Simulation summary

Mn<sub>2</sub>InGe (P4/mmm); DFT (LDA) (remark: doubtful: it includes the strain energy of another functional's geometry); formation enthalpy 0.2 eV atom⁻¹
Ba<sub>2</sub>Mo<sub>2</sub>CO<sub>5</sub> (P4/mmm); DFT-PBEsol; formation enthalpy -2.0 eV atom⁻¹
WTa<sub>3</sub>Te<sub>8</sub> (P-6m2); mBEEF (remark: doubtful: it includes the strain energy of another functional's geometry); formation enthalpy -0.2 eV atom⁻¹
BaAuZn<sub>2</sub>Ge (I4mm); MACE-MPA-0 (machine-learned potential); formation enthalpy -0.5 eV atom⁻¹
La<sub>4</sub>GeAsSe<sub>2</sub> (Imma), Imma configuration, 46% heteroatomic pairs; SevenNet-0 (machine-learned potential); formation enthalpy -1.7 eV atom⁻¹
ordered Ge<sub>0.8</sub>Sn<sub>0.2</sub>S<sub>0.4</sub>Se<sub>0.6</sub> (R-3m); LAK (remark: doubtful: it includes the strain energy of another functional's geometry); formation enthalpy -0.1 eV atom⁻¹
Nb<sub>2</sub>MoVS<sub>8</sub> (Pmm2); rVV10; formation enthalpy -1.1 eV atom⁻¹
TiRuFeGe (F-43m); rev-vdW-DF2; formation enthalpy -0.6 eV atom⁻¹
Rh<sub>4</sub>CoPtAl<sub>6</sub> (P4/mmm); DFT-r2SCAN (remark: doubtful: it includes the strain energy of another functional's geometry); formation enthalpy -1.0 eV atom⁻¹
ordered Ba<sub>0.5</sub>Sr<sub>0.5</sub>Al<sub>2</sub>O<sub>4</sub> (P-31m); DFT-r2SCAN; formation enthalpy -3.4 eV atom⁻¹
K2Au2ZrTe4 (C222); DFT (LDA) (remark: doubtful: it includes the strain energy of another functional's geometry); formation enthalpy -0.6 eV atom⁻¹
W2VS4Te2 (P3m1); HSE06+D3(BJ) (remark: doubtful: it includes the strain energy of another functional's geometry); formation enthalpy -0.7 eV atom⁻¹
Ba<sub>2</sub>LuTaO<sub>6</sub> (barium lutetium tantalate) (P4/mmm); DFT-PBEsol; formation enthalpy -3.1 eV atom⁻¹
LaInS<sub>2</sub> (R-3m); DFT-HSE06 (remark: doubtful: it includes the strain energy of another functional's geometry); formation enthalpy -1.6 eV atom⁻¹
Pd4CuGa (C2/m); DFT-PBEsol; formation enthalpy -0.4 eV atom⁻¹
CsSnSbBr<sub>6</sub> (P312); DFT-HSE06; formation enthalpy -1.1 eV atom⁻¹
ordered Sn<sub>0.5</sub>Si<sub>0.5</sub>As (I-42d); DFT (LDA); formation enthalpy 0.1 eV atom⁻¹
VMo5ZrN7 (R3m); DFT-r2SCAN (remark: doubtful); formation enthalpy -0.5 eV atom⁻¹
Ta<sub>3</sub>V<sub>2</sub>Mo<sub>4</sub> (P-3m1); DFT-PBEsol; formation enthalpy -0.1 eV atom⁻¹
CsPtO<sub>6</sub>I (P312); DFT-PBEsol; formation enthalpy -0.9 eV atom⁻¹
BeSn2ZnTe4 (C2/m); MACE-MPA-0 (machine-learned potential); formation enthalpy -0.1 eV atom⁻¹
Cu2CoHfSe4 (I-42m); vdW-DF-cx (remark: doubtful: it includes the strain energy of another functional's geometry); formation enthalpy -0.3 eV atom⁻¹
C4H6Se4 (P21/c); vdW-DF2; formation enthalpy 0.1 eV atom⁻¹
ordered Cd<sub>0.5</sub>Hg<sub>0.5</sub>S<sub>0.25</sub>Se<sub>0.5</sub>Te<sub>0.25</sub> (Amm2); DFT-HSE06 (remark: doubtful: it includes the strain energy of another functional's geometry); formation enthalpy -0.5 eV atom⁻¹